Simulation summary

Cd₂CsGaSe₄ (No. 121)
functional: DFT-PBEsol
remark: doubtful: the gap is so narrow that the bands may be crossed or inverted
theoretical band gap: 0.1 eV

CaAl2As2 (R-3m)
functional: DFT-r2SCAN
theoretical band gap: 0.5 eV

AsLi₂PSr₂ (No. 187)
functional: DFT (LDA)
theoretical band gap: 1.2 eV

BaF₆Si (No. 225)
functional: SevenNet-0 (machine-learned potential)
bulk modulus: 39 GPa

CrCuGa₂Rh₄ (No. 123), at p = 7.5 GPa
functional: DFT-HSE06
density of states within about 0.4 eV of the Fermi level: 0.255 states/eV per atom
largest spin moment on one atom: 2.958 μB

PbS₂Se₂Sn₂Zn (No. 8)
functional: DFT-r2SCAN
mean distance from S to its nearest neighbour: 2.502 Å
mean distance from Se to its nearest neighbour: 2.448 Å

Y2PSb (P4/mmm)
functional: DFT-HSE06
lowest optical phonon at the zone centre (negative if imaginary): 76.98 cm⁻¹

PbRb₂Sb₂ (No. 72), lattice fixed to that of Cs₂PbSb₂
functional: DFT-r2SCAN
remark: without LO-TO splitting
top optical phonon: 142 cm⁻¹

Hf₂S₂Se₄Sn (No. 156)
functional: PET-OMAD-S+D3(BJ) (machine-learned potential)
volume: 22 Å³ per atom

Ba2AgCu (R3m)
functional: DFT-HSE06
volume: 40 Å³ per atom

Al₃Cl₄O₄V (No. 42)
functional: r²SCAN+D3(BJ)
remark: without LO-TO splitting
top optical phonon: 780 cm⁻¹

NaMgBN2 (I-4m2), -2.25% uniaxial strain along [001]
functional: DFT-PBEsol
energy relative to the unstrained cell: 1.634 meV/atom
uniaxial stress, positive in tension: -1.518 GPa

double perovskite Ba₂NbO₆Sc
functional: DFT (LDA)
remark: doubtful: it includes the strain energy of another functional's geometry
energy of formation: -3.5 eV per atom

AlAs₂In₃Sb₂ (No. 5), at p = 0.5 GPa
functional: DFT-HSE06
remark: without LO-TO splitting
top optical phonon: 339 cm⁻¹

AlIn₃N₅Sc (No. 160), ε_[1-100] = +3%, uniaxial
functional: DFT-r2SCAN
remark: without LO-TO splitting
top optical phonon: 740 cm⁻¹

B19 PtV
functional: MEAM (force field)
remark: without LO-TO splitting
top optical phonon: 334 cm⁻¹

AgCo₄Ta (No. 216)
functional: DFT-HSE06
remark: doubtful: the run may have ended in a false, metastable or unconverged electronic or spin state; without LO-TO splitting
top optical phonon: 281 cm⁻¹

HfMoCN (Pmn21)
functional: DFT-HSE06
density of states within about 0.2 eV of the Fermi level: 0.428 states/eV per atom

Cr₂O (No. 164), lattice fixed to that of V₂O
functional: DFT-HSE06
theoretical band gap: 0.0 eV

LiTiCu4 (F-43m)
functional: DFT-PBEsol
energy of formation: 0.0 eV per atom

MoO₆Ra₂Y (No. 225), (001)-plane biaxial strain: +1.5%
functional: GAM
volume: 16 Å³ per atom

Al₂AsIn₂Sb₃ (No. 160)
functional: DFT-r2SCAN
volume: 31 Å³ per atom

Al₃Ga₂N₅ (No. 160)
functional: r²SCAN+D3(BJ)-ATM
remark: doubtful: it includes the strain energy of another functional's geometry
energy of formation: -1.3 eV per atom

CaN₂Ti (No. 122), lattice fixed to that of CaSnN₂
functional: DFT-r2SCAN
static permittivity: 31